Crystal, Symmetry, Case, Theory, Remark, Result, observed
Sc2InN3, P4/mmm, "S incorporated on the N sublattice (next to 1 In and 5 Sc), 1 in 24", PET-MAD-S 1.6 (machine-learned potential), -, substitution energy E_sub 0.8 eV, -
La6ZnBi2, P-62m, "(10-10) surface, 15.0 Å film", r2SCAN, -, mean distance to the closest neighbouring atom 3.209 Å; slab thickness d between the centres of the outermost atoms 13.32 Å; minimum nearest-neighbour distance 3.035 Å, -
Ba3In2O4S2, I4/mmm, "(101) surface plane, 12.7 Å film", PBEsol, -, surface energy σ 0.7 J/m², -
InAu2Sb, P-6m2, "neutral Au-on-In antisite, 32-atom cell", r2SCAN, -, average outward displacement of the defect's nearest neighbors -0.007 Å; maximum host-atom displacement 0.023 Å, -
In3Ga2Al3As8, P222, "Sn incorporated on the In sublattice (site 2 of 3), 1 in 6", SevenNet-l3i5 (machine-learned potential), -, substitution energy E_sub 0.5 eV, -
Sr2Pd4ZnP3, C222, "Li substituting for Pd (site 1 of 3), 1 in 12", PBEsol, -, substitution energy E_sub -0.1 eV, -
Pb3SnSSe3, Cm, -, r2SCAN+rVV10+SOC, doubtful: it includes the strain energy of another functional's geometry, heat of formation -0.5 eV/atom, -
CaNiCN, P4/nmm, "B incorporated on the N sublattice, 1 in 8", PBEsol+U, -, density of states within about 0.4 eV of the Fermi energy 0.323 states/eV per atom, -
ZnSb2Te, R3m, "I incorporated on the Te sublattice, 1 in 7", rVV10, -, substitution energy E_sub -0.2 eV, -
tetragonal yttrium niobate, -, "Sb incorporated on the Y sublattice, 1 in 8", HSE06, doubtful: the cell's symmetry or starting geometry may have kept it from a lower structure, average bond length at the dopant site (8 nearest neighbors) 2.383 Å, -
SrN6, Fddd, -, LDA, doubtful: it includes the strain energy of another functional's geometry, heat of formation -0.6 eV/atom, formation enthalpy = 8.8 kJ/mol (298 K)
Mg2Pd, I4/mcm, "(101) surface plane, 4.2 Å film", PET-OMAD-S (machine-learned potential), -, surface energy σ 1.0 J/m², -
CaCu6Sb4, P3, -, HSE06, -, density of states within about 0.4 eV of the Fermi energy 0.306 states/eV per atom, -
Mg2SnO4, Pbam, -, r2SCAN, -, heat of formation -2.5 eV/atom, -
RuRhPtAl3, Amm2, "(010) surface plane, 4.2 Å film", PBEsol, -, density of states within about 0.2 eV of the Fermi energy 0.629 states/eV per atom, -
BaSrRh2Co2Sn4, Imma, -, PET-OMat-S (machine-learned potential), -, shear sound speed (polycrystalline) 1.926 km/s; Θ_D (elastic) 228.5 K, -